Computed values

At the r2SCAN meta-GGA level, the (101̄0) surface plane of MnNiSe₂ (space group P3̄m1, No. 164) (9.4-Å-thick slab) shows a magnetic moment of 1.6 Bohr magnetons per atom.

According to r2SCAN+SOC, a neutral vacancy on the Cd sublattice (VCd) (site 1 of 4) in Cd₈STe₇ (space group Amm2, No. 38) (32-atom cell, μi = μi(pure element)) (remark: doubtful: it includes the strain energy of another functional's geometry) has a formation enthalpy of 2.7 eV.

At the HSE06 hybrid DFT level, Cs4BiSbO5 (space group Cm) shows a crystal density of 4.996 g cm⁻³, an average distance from each atom to its closest neighbor of 2.353 angstrom, a unit-cell parameter a of 10.88 angstrom, a lattice parameter b of 7.049 angstrom, a c-axis length of 8.269 angstrom and a lattice angle β of the conventional cell of 98.81 deg.

At the SCAN+rVV10 level, Ti4C3Sb (space group C2/m) (remark: doubtful: this method may have relaxed the cell to another structure than the given one) shows a volume of 12 Å³/atom.

At the HSE06 hybrid DFT level, a neutral Mg antisite on the Ga site (MgGa) (4-fold site) in MgZnGa₄O₈ (space group C2/m, No. 12) (28-atom cell, μi = μi(pure element)) (remark: doubtful: it includes the strain energy of another functional's geometry) shows a formation enthalpy of 0.9 eV.

According to r2SCAN+rVV10, SnSi3 (space group P1) has a computed widest band gap in the vicinity of the Fermi level of 0.466 eV and a computed ε(lowest unoccupied) − ε(highest occupied) of 0.466 eV.

According to PET-OMAD-S (machine-learned potential), Cs₃Rb₂AuSb₂ (space group R3̄m, No. 166) has a volume of 41 Å³/atom.

At the HSE06 hybrid DFT level, a neutral In antisite on the La site (InLa) in La₆In₂C (space group Fm3̄m, No. 225) (36 atoms per supercell) shows an average DOS within approximately ±0.4 eV of the Fermi level of 0.717 states/eV per atom.

According to r2SCAN meta-GGA, FrScSe₂ (space group P6₃/mmc, No. 194) has a unit-cell parameter a of 4.065 angstrom and a c-axis length of 16.82 angstrom.

At the GGA-PBEsol level, a (10-11) film of YSi2 (about 8 Å thick, with Sn for the outermost Si) shows an average DOS within approximately ±0.2 eV of the Fermi level of 0.466 states/eV per atom.

At the HSE06 hybrid DFT level, the (100) surface of V2Sn (space group I4/mmm) (8.1 Å film) shows a workfunction of 3.8 eV.

According to v2-sregTM, Pd₅Ag₂ (space group C2/c, No. 15) has an average DOS within approximately ±0.4 eV of the Fermi level of 1.300 states/eV per atom.

At the CHGNet 0.3.0 (machine-learned potential) level, the (010) surface plane of Lu₂Pt (space group Pnma, No. 62) (4.6-Å-thick slab) shows a surface energy of 0.8 J m⁻².

According to GGA-PBEsol, a neutral Zn vacancy in YZr2Zn (space group P4mm) (32-atom cell) has an average DOS within approximately ±0.4 eV of the Fermi level of 1.083 states/eV per atom.

According to HSE06 hybrid DFT, the (110) surface plane of chalcopyrite CuBSe₂ (3.7-Å-thick slab) has a computed energy gap of 2.9 eV.

According to r2SCAN meta-GGA, the (112̄0) surface plane of NiAuAgIn₂ (space group P3m1, No. 156) (8.8-Å-thick slab) has an average distance from each atom to its closest neighbor of 2.653 angstrom, a vertical distance between the film's topmost and bottommost nuclei of 7.255 angstrom and a minimum interatomic distance of 2.569 angstrom.